Simulation summary

compound & symmetry & system & theory & result \\
\hline
GaZnU & P63/mmc, #194 & - & SevenNet-0 (machine-learned potential) & lowest optical phonon at the zone centre (negative if imaginary) 50.72 cm⁻¹ \\
ZnTa2C & R-3m, #166 & - & PET-OMAD-S (machine-learned potential) & volume 13.9 Å³/atom \\
Ac2HfN2S2 & I4/mmm & +1.5% uniaxial strain along [001] & HSE06 & mean transverse strain -0.173 % \\
Ga4Ni2HfLu & Amm2, #38 & - & HSE12 & computed band gap 0.00 eV \\
Pt3PdSi4 & Pm, #6 & - & HSE06 & computed band gap 0.00 eV \\
HgPtF6 & R-3, #148 & +1.6% uniaxial strain along [0001], other dimensions held & DD-RSH-CAM & computed band gap 6.05 eV \\
Pd5VAs & P4/mmm, #123 & - & PBEsol & volume 15.1 Å³/atom \\
Ga2ZnGeO6 & R3, #146 & - & PBEsol & elastic Debye temperature 556.1 K \\